Computed values

- In<sub>7</sub>Ag<sub>4</sub>Au [Amm2], neutral In vacancy (6-fold site), calculated in a cell of 24 atoms: HSE06 electronic DOS in a window of about ±0.4 eV centered on the Fermi energy 0.328 states/eV per atom